First-principles data

Cd4MnS4Se(100) slab in I-4, 9.2 Å film by HSE06 → E_vac − E_VBM 6.03 eV
Mn(110) slab in Pm-3n, 8.5 Å film by PBEsol (remark: doubtful) → γ_surf 3.43 J/m²
Mg3La4Ag in P4/mmm, Hg substituting for Ag, 1 in 4 by HSE06 → energy of substitution -0.60 eV
MoAu4 in I4/m by r2SCAN → average DOS within approximately ±0.4 eV of the Fermi level 0.923 states/eV per atom
RbAgAu2Se2 in C2/m by r2SCAN → calculated VBM–CBM gap 1.62 eV
ZrS3 in P2_1/m, Al substituting for S (AlS) (site 2 of 3), 1 in 36 by PET-OMat-S+D3(BJ) (machine-learned potential) → energy of substitution 0.80 eV
Nb3Ga2C in P4_132, vanadium substituting for Nb, 1 in 12 by HSE06 (remark: doubtful: the cell isn't fully relaxed) → calculated gap between the highest occupied and lowest unoccupied levels 0.000 eV
SrCu2SiS4(100) slab in I-42m, 9.2 Å film by r2SCAN → E_vac − E_VBM 5.02 eV
Ti4TaAl5 in P2/m, neutral Ti-on-Al antisite defect (TiAl) (site 1 of 3), 30-atom cell, from the pure elements by PBEsol → ΔE_f 0.82 eV
CrIrGa2 in Fm-3m, (110) surface, 8.5 Å film by r2SCAN → average DOS within approximately ±0.2 eV of the Fermi level 0.358 states/eV per atom, spin polarisation near the Fermi level 1.75 %, max. atomic spin moment m_s 3.597 Bohr magnetons
Sb2OS2(110) slab in Cmc2_1, 14.8 Å film by HSE06 → calculated direct band gap 2.291 eV
Ti5C4N in R-3m by SG4 → average DOS within approximately ±0.4 eV of the Fermi level 0.226 states/eV per atom
GeSiC in P1, Sb substituting for Ge (SbGe) (site 3 of 4), 1 in 8 by HSE06 (remark: doubtful) → energy of substitution 1.29 eV
Cu4TlIn3Te8 in C2 by HSE06 (remark: doubtful: it includes the strain energy of another functional's geometry) → ΔE_mix vs. I-42d CuInTe2 and I-42d CuTlTe2 0.241 meV/atom
SnSi3C2Ge2 in Pm, Nb substituting for Sn (NbSn) (site 1 of 2), 1 in 4 by r2SCAN → energy of substitution 0.41 eV
BaMgCu2(11-20) slab in P6_3/mmc, 9.0 Å film by SOGGA (remark: doubtful: it includes the strain energy of another functional's geometry) → γ_surf 0.78 J/m²